low-density amorphous structure of InGaZnO4 at 5.24 grams per cubic centimetre, O atom (bonded to 1 Ga and 3 Zn; 3.78 Å from the defect) at interstitial H (charge +1; as a hydroxyl; nearest metals Zn at 2.5 Å, Zn at 2.6 Å, Zn at 2.6 Å, In at 2.7 Å and In at 3.2 Å) by r²SCAN (remark: not checked against measurements; a learned potential made the glass; includes a lasting rearrangement of the glass; without the cell's charged background, about 0.2 eV higher per unit of positive charge; with the core hole its sign may differ) -> O 1s XPS binding energy shift (initial-state approximation) referenced to the mean of all O sites in the defect-free film -0.03 eV, defect-induced initial-state shift in the O 1s binding energy of the same atom -0.04 eV
amorphous In-Ga-Zn oxide (In:Ga:Zn = 3:1:2), O atom (bonded to 2 In and 2 Zn; 3.04 Å from the defect) at an O vacancy holding two H (charge +2; as one H on metal and a hydroxyl; the missing O was bonded to 1 In, 1 Ga and 2 Zn; nearest metals Zn at 1.7 Å, Ga at 2.0 Å, Zn at 2.1 Å, In at 3.0 Å and Ga at 3.4 Å) by r²SCAN (remark: not checked against measurements; a learned potential made the glass; includes a lasting rearrangement of the glass; without the cell's charged background, about 0.2 eV higher per unit of positive charge; with the core hole its sign may differ) -> O 1s XPS binding energy shift (initial-state approximation) referenced to the mean of all O sites in the defect-free film 0.69 eV, defect-induced initial-state shift in the O 1s binding energy of the same atom 0.09 eV